Simulation summary

Formula & Symmetry & Case & lab value & Method & Calculated band gap Eg [eV] \\
\hline
Br3 Pb1 Tl1 & R3c & - & - & DFT-HSE06 & 3.2 \\
cubic BaF2 & - & under biaxial strain of +0.8% in the (110) plane & unstrained BaF2 (Fm-3m): band gap 10.6 eV & GW (G0W0@r²SCAN) & 9.8 \\
Cu1 La1 O1 S1 & P4/nmm & - & optical gap 3.1 eV (reflectivity) & DFT-HSE06 & 3.0 \\
Ca1 Co1 H6 Na1 & F-43m & - & - & SCAN0 & 5.8 \\
tetragonal SiS2 & I-42d & +1.5% uniaxial strain along [110] & - & HSE12s & 4.3 \\
Al1 In1 Ni8 Sc2 & Immm & - & - & HSE12s & 0.0 \\
BaSrTa2N2Se4 & I4mm & - & - & HISS & 1.0 \\
V2W3C5 & Amm2 & - & - & PBEsol+DMFT & 0.0 \\